Calculated properties

DFT-r2SCAN gives aluminum-site sodium (Na$_{Al}$) in ordered Ga$_{0.25}$Al$_{0.75}$P [P$\bar{4}$3m] (alloy with an ordered atomic arrangement) a nearest-neighbour Na–P distance, charge state 0 of 2.63 Å, an off-centre displacement of the Na atom at charge 0 of 0.21 Å, a nearest-neighbour Na–P distance, charge state -1 of 2.60 Å and an off-centre displacement of the Na atom at charge -1 of 0.21 Å.
r²SCAN+rVV10//rev-vdW-DF2 predicts that CH3C(C)NH2 adsorbed on Pt(111) (remark: the same calculation in rev-vdW-DF2 missed its lab check) has an E$_{f}$ [CH$_{4}$(g)/NH$_{3}$(g)/H$_{2}$(g) reference] of 2.07 eV.
DFT-r2SCAN predicts that N-doped Σ11 (113)[1$\bar{1}$0] symmetric tilt grain boundary in fcc Ag (solute in its most stable interstitial site, area per solute 0.70 nm²) (remark: this method missed its lab check) has a ΔE$_{seg}$ from a bulk Ag interstitial site (negative = attractive) of -0.36 eV.
rev-vdW-DF2//r²SCAN+rVV10 gives the reaction Ti* + Hdmae(g) → Ti(dmae)* + H* (on O) (dmae = 2-dimethylaminoethoxide) at a top Ti atom (originally bonded to 5 O) on clean anatase TiO$_{2}$ (101) slab (1.55 nm² surface cell) (remark: not checked against measurements) a reaction energy of the ligand's uptake of -1.74 eV.
r²SCAN on HSE06 geometries predicts that an interstitial ruthenium atom (Ru$_{i}$) in sapphire (Al$_{2}$O$_{3}$) (charge 0, spin 1, about S6 symmetry, nucleus: Ru with 2 Al at 2.20 Å and 6 O at 2.22 Å, part of the defect and with the most spin) (remark: not checked against measurements; the ground state is unsure) has a C$_{Q}$(¹⁰¹Ru) of 129 MHz.
rev-vdW-DF2 gives the reaction Mo((CH$_{3}$)$_{3}$CN)2(N(CH$_{3}$)$_{2}$)2* → Mo((CH$_{3}$)$_{3}$CN)2(CH$_{3}$NCH$_{2}$)(N(CH$_{3}$)$_{2}$)* + H* on Mo(321) precovered with 5.4 CH$_{3}$ per nm² (surface cell area 1.67 nm²) (remark: this method missed its lab check on clean surfaces' barriers; the layer rearranges into a higher form than its reference, and a lower one may exist; an adsorbed state may be short-lived; the barrier may be far too high, as the path may not begin at the reactant's lowest pose; the search may have missed a lower arrangement of the layer) a transition-state energy relative to the adsorbed reactant of 1.11 eV.
DD-PBE0 on HSE06 geometries predicts that carbon-site sulfur paired with silicon-site vanadium in 4H-SiC (4H polytype, charge +2, spin 1/2, on the quasi-cubic site of C and the quasi-cubic site of Si, about Cs symmetry, nucleus: Si with 4 C at 1.86 to 1.93 Å, 2.67 Å from the atom with the most spin, mean of 2 alike) (remark: the isotropic part lacks core polarization) has an isotropic ²⁹Si hyperfine parameter A$_{iso}$ of -30.8 MHz and an anisotropic HF interaction constant b for ²⁹Si (defined by A∥ = a + 2b) of -1.33 MHz.
r²SCAN+rVV10 gives the band of the W-C stretch of C bonded to O and W (mixed with the skeletal bend at C bonded to O and Ru; 2 modes per cell) at the reacting site after the step W(CO)5* → W(CO)4* + CO* (earlier: W(CO)6 dissociates at its bond to CO) on pristine Ru(0001) (cell area 1.0 nm²) (remark: not checked against measurements; the product may have lower forms) an out-of-plane IR intensity per cell of 4.9 km/mol.
r²SCAN with half a core hole predicts that an O atom (neighbours Zn at 1.88 Å (which has 3 O), Zn at 1.90 Å (4 O), Zn at 1.92 Å (4 O); 3.35 Å from the defect) at an O vacancy (charge 0; the missing O was bonded to 4 Zn; nearest metals Zn at 1.6 Å, Zn at 1.7 Å, Zn at 1.8 Å, Zn at 2.0 Å and Zn at 3.4 Å) in amorphous In-Zn oxide (In:Zn = 1:5) (1 eV broadening, energy scale calibrated to ZnO's measured peak) (remark: such values missed their lab check; a learned potential made the glass) has an oxygen K-edge XAS onset (0.25 Mb cross-section threshold) of 530.87 eV, an O K-edge XAS intensity-weighted average energy (IWAE, 528–548 eV) of 538.75 eV, an O K-edge NEXAFS peak position (1st of 4) of 534.8 eV, an E$_{peak}$ (O K-edge XAS, 2nd of 4 peaks) of 539.1 eV, a photon energy at the 3rd of 4 O K-edge absorption maxima of 543.5 eV and a photon energy of the 4th of 4 absorption maxima at the oxygen K edge of 545.5 eV.
harmonic transition-state theory on rev-vdW-DF2 predicts that the reaction Si$_{2}$H$_{6}$* + I* → SiH$_{3}$SiH$_{2}$* + HI* on Si-terminated Mo$_{3}$Si(110) precovered with 5.9 I per nm² (surface cell area 1.35 nm²) (remark: this method missed its lab check on clean surfaces' barriers; it may split as it lands; the barrier may be too high, as the path starts above the reactants' lowest state; the layer rearranges into a higher form than its reference, and a lower one may exist) has a log10 of the forward rate coefficient in s⁻¹ per surface site at 200 °C, for unit coverages of the reactants of -1.9, a log10 of the forward rate coefficient in s⁻¹ per surface site at 300 °C, for unit coverages of the reactants of 0.4 and a log10 of the forward rate coefficient in s⁻¹ per surface site at 400 °C, for unit coverages of the reactants of 2.0.
r²SCAN ΔSCF on r²SCAN+rVV10 geometries gives an N atom (in C6H14NSi; bonded to 2 C and Si) of reacted SiH3(NiPr2) (split into C6H14NSi (on Pd) and 3 × H (on Pd)) on bare Pd(111) surface (adsorbed at a surface density of 0.95 × 10¹⁴ per cm²) (remark: its lab check passed, but had no case like this; other products may be lower) a N 1s binding energy (referenced to the Fermi level, calibrated to one measured line) of 397.96 eV.
rev-vdW-DF2//r²SCAN+rVV10 predicts that the etch step (*Si)GeF3 → *SiF + GeF2(g) (GeF2 leaving; once the site has reacted with 2 F2; Ge in place of the reacting Si atom) on dimer-reconstructed Si(100)-(2×1) surface with each dimer atom capped by one F (1.18 nm² surface cell) (remark: r2SCAN+rVV10 missed its lab check on barriers) has a barrier height of 0.93 eV.
LAK on r²SCAN geometries predicts that a Ga atom (bonded to 4 O at 1.83 to 1.92 Å) in a-InGaZnO (In:Ga:Zn = 1:4:1) (sample 3, generated by quenching, no defect introduced) (remark: such values missed their lab check; a learned potential made the glass) has a C_Q (e²qQ/h) of ⁷¹Ga of 13.2 MHz.
DFT-PBEsol gives the band of the Hf-O stretch of OH bonded to Al and Hf (one mode per cell) at the reacting site after the step O-H* + AlEt3 → O-AlEt2* + C2H6 on OH-covered monoclinic HfO$_{2}$($\bar{1}$11) (2.3 terminal OH nm⁻², 2.3 bridging OH nm⁻²) (cell area 1.3 nm²) (remark: such values missed their lab check in r2SCAN+rVV10; the product may have lower forms) a harmonic vibrational frequency of 420 cm⁻¹.
DFT-HSE06 predicts that La on Hf's site next to interstitial H in HfZrO4 [Pc] (polar orthorhombic phase, Hf and Zr in alternate (001) planes, charge -1, spin 1/2, about C1 symmetry, nucleus: Zr with 7 O at 2.03 to 2.30 Å, 3.53 Å from the atom with the most spin) (remark: this charge is never the stable one) has a net unpaired spin inside the atomic Voronoi polyhedron of 0.007 electrons, a PAW-sphere s spin population of the atom of 0.002 electrons and a d-projected spin magnetization within the atom's PAW sphere of 0.006 electrons.
DFT-r2SCAN gives an O atom (bonded to 1 In, 1 Ga and 1 Zn; 3.66 Å from the defect) at interstitial H (charge -1; as a hydroxyl; nearest metals Zn at 2.6 Å, In at 2.7 Å, Ga at 3.4 Å, Ga at 3.5 Å and Zn at 3.6 Å) in amorphous InGaZnO4 of low density (5.24 g/cm³) (remark: such values missed their lab check; a learned potential made the glass; metals trap two of the electrons, and in HSE06 such forms are almost never as stable as charge +1; includes a lasting rearrangement of the glass) a nuclear quadrupole coupling constant C_Q of ¹⁷O of 2.33 MHz and a quadrupole asymmetry parameter η of 0.59.
RPBE//rev-vdW-DF2 predicts that surface Co(CO)$_{4}$ splitting into Co(CO)$_{3}$ and CO, all adsorbed, on Co/Si-terminated CoSi(100) precovered with 12.8 H per nm² (surface cell area 1.17 nm²) (remark: the clean surface's value is doubtful; further bonds break past the saddle) has a transition-state destabilisation relative to the clean surface, both energies referenced to the gas (positive = less stable) of 1.96 eV.
ωB97M-V/SMD//B3LYP-D4 predicts that the aqueous oxidation of the Ge-Ge bond of Ge(GeH3)(OH)F-GeH3 (a cluster model of germanium) by HO2⁻ (3 further explicit waters, etchant at 1 mol/L, multistep oxidation) (remark: this method missed its lab check; probably too high, as this functional overestimates saddles with a long O-O bond; ωB97M-V's barriers for Ge and SiGe are far above those from measured etch rates) has a gas-phase electronic contribution to ΔG‡ at 25 °C of 106.4 kJ/mol, a continuum solvation term of the activation Gibbs energy ΔG‡ at 25 °C of -20.4 kJ/mol, a zero-point energy contribution to the Gibbs free energy of activation at 25 °C of -8.2 kJ/mol, a thermal enthalpy term ΔH‡_therm of the Gibbs energy of activation at 25 °C of 1.0 kJ/mol and an activation entropy term −TΔS‡ at 25 °C of -3.5 kJ/mol.
HSE06 on r²SCAN geometries predicts that an O atom (bonded to 4 In; 3.07 Å from the defect) at interstitial H (charge -1; as H on metal; nearest metals In at 1.9 Å, In at 1.9 Å, In at 3.1 Å, In at 3.3 Å and Zn at 3.4 Å) in indium zinc oxide (amorphous, 5 In per 1 Zn) (remark: such values missed their lab check; a learned potential made the glass; usually not the lowest form at this charge) has a nuclear quadrupole coupling constant C_Q of ¹⁷O of 2.25 MHz.
DFT-r2SCAN predicts that a Ga atom (bonded to 4 O; 2.50 Å from the defect) at interstitial H (charge -1; as H on metal; nearest metals Ga at 1.6 Å, Ga at 2.3 Å, Ga at 2.5 Å, Ga at 2.7 Å and Ga at 3.0 Å) in amorphous In-Ga-Zn oxide (In:Ga:Zn = 2:3:1) (remark: not checked against measurements; a learned potential made the glass; usually not the lowest form at this charge; without the cell's charged background, about 0.2 eV higher per unit of positive charge; with the core hole its sign may differ) has an initial-state Ga 1s core-level shift (CLS) from the mean Ga binding energy in the defect-free film of 0.11 eV and a Ga 1s BE shift (initial state only, same atom, defective minus pristine) of 0.08 eV.
DD-PBE0 on r²SCAN geometries predicts that an added Sb atom in a-Si:H (H content 10 at.%) (q = +1, cell-to-cell mean) (remark: not checked against measurements; a learned potential made the glass; an electronic state is unsure; a saddle is unconfirmed; a lower path may be missing; the glass settles at the lowest site, which raises the barrier) has a barrier to diffuse 10 Å from its lowest-energy site of 2.97 eV.
r²SCAN+rVV10 gives FE PbZr$_{0.5}$Ti$_{0.5}$O$_{3}$ (tetragonal, P4mm, (001) orientation) contacted on both sides by TiC(001) electrodes shorted together (17 cation planes thick, ending in PbO, ordered alloy, rock-salt TiC strained to fit the film, abrupt single-domain model) (remark: not checked against measurements) an average out-of-plane polar off-centering of cations relative to anions in the bulk of 0.42 Å.
LAK ΔSCF on r²SCAN geometries gives an O atom (bonded to 2 Si at 1.63 Å and 1 La at 2.71 Å; bonded to the added La; 4.5 Å into the amorphous SiO2 from the electrode's outer plane) at La on Si's site (3.0 Å into the amorphous SiO2 from the electrode's outer plane) in a stack of W(110)/amorphous SiO$_{2}$/W(110) with an excess of 1.8 O atoms nm⁻² (remark: atoms' shifts narrowly missed their lab check; one small model of the interface; the stack has a lower, rebuilt form; includes a wider rearrangement of the stack; atoms move off their sites; the shift's zero is unsure by a few tenths of an eV) an E$_{B}$(O 1s) − ⟨E$_{B}$⟩(O 1s in defect-free amorphous SiO$_{2}$, 3–5.5 Å from the metal) of 0.86 eV.
HSE06-D3//r²SCAN+rVV10 predicts that CF$_{2}$ on GaAs(100) (2×2) with As dimers each bearing a single H (intact molecule, surface coverage 0.78 nm^-2) (remark: not checked against measurements; at best metastable, as a reacted form is lower in r2SCAN+rVV10; a bond of the surface opens) has an energy of adsorption, negative when adsorption is favorable of -1.26 eV.
r²SCAN on HSE06 geometries gives an aluminum–nitrogen defect pair (Al$_{Ge}$–N$_{O}$) in α-quartz GeO$_{2}$ (charge +1, spin 1/2, about C1 symmetry, nucleus: O with 1 Al at 1.70 Å and 1 Ge at 1.71 Å, 2.56 Å from the atom with the most spin) (remark: in a test radical the isotropic part was over 25% off the all-electron value) an isotropic ¹⁷O hyperfine constant A$_{iso}$ of -20.8 MHz and a ¹⁷O anisotropic HFCC A$_{aniso}$ (A∥ = A$_{iso}$ + 2A_aniso) of -2.93 MHz.
transition-state theory on r²SCAN+rVV10 gives the isolated Ru adatom on Os(0001) at an A step (square microfacet) (remark: this method missed its lab check on barriers) an on-terrace surface-diffusion hopping rate per path at 25 °C of 2800 s⁻¹, an on-terrace surface-diffusion hopping rate per path at 100 °C of 190000 s⁻¹, an on-terrace surface-diffusion hopping rate per path at 250 °C of 2.4e+07 s⁻¹ and an on-terrace surface-diffusion hopping rate per path at 400 °C of 3.5e+08 s⁻¹.
DFT-HSE06 gives N on O's site next to N on O's site in MgO [Fm-3m] (charge +1, spin 1/2, about D2h symmetry, nucleus: Mg with 5 O at 2.07 to 2.12 Å and 1 N at 2.25 Å, 2.25 Å from the atom with the most spin, mean of 4 alike) (remark: this charge is never the stable one; the isotropic part lacks core polarization) an isotropic hyperfine constant a(²⁵Mg) of -8.07 MHz and an axial component b of the ²⁵Mg hyperfine tensor (A$_{∥}$ = A$_{iso}$ + 2b) of -1.14 MHz.
r²SCAN+rVV10 on r²SCAN geometries predicts that W interstitial in a-TiO$_{2}$ (q = +6, cell-to-cell mean) (remark: not checked against measurements; a learned potential made the glass; a saddle is unconfirmed; a lower path may be missing) has a barrier to diffuse 10 Å from its lowest-energy site of 4.80 eV.
rev-vdW-DF2 gives the band of the Ga-N stretch of NH2 bonded to Ga (2 modes per cell) at the reacting site after the step N-H* + HfCl4 → N-HfCl3* + HCl on (NH$_{2}$ + H)/GaN(10$\bar{1}$0) at full coverage (one NH$_{2}$ atop each surface Ga, one H atop each surface N) (cell area 1.0 nm²) (remark: not checked against measurements; the product may have lower forms) an out-of-plane IR intensity per cell of 9.8 km/mol.
HSE06 on r²SCAN geometries gives an O atom (of a hydroxyl; neighbours In at 2.16 Å (which has 5 O), In at 2.36 Å (6 O); H at 0.976 Å; 0.98 Å from the defect) at interstitial H (charge +1; as a hydroxyl; nearest metals In at 2.6 Å, In at 2.6 Å, In at 3.0 Å, In at 3.4 Å and In at 3.4 Å) in indium gallium oxide (amorphous, 1 In per 1 Ga) (remark: such values missed their lab check; a learned potential made the glass) a nuclear quadrupole coupling constant C_Q of ¹⁷O of -6.32 MHz and a quadrupole asymmetry parameter η of 0.65.
transition-state theory on r²SCAN+rVV10 with RPBE's prefactor gives a single Ir adatom on Co(10-10) (remark: this method missed its lab check on barriers; the search for paths was incomplete; only a scale, as the barrier is under 3 kT) a site-to-site jump frequency per path along the easiest direction at 400 °C of 2e+11 s⁻¹.
optB88-vdW//rev-vdW-DF2 gives the reaction Ru(acac)* → Ru* + acac* on Al/Ru-terminated RuAl(110) (acac: acetylacetonate) (remark: this method puts whole depositions too far uphill) a reaction energy with each species adsorbed separately of -0.03 eV.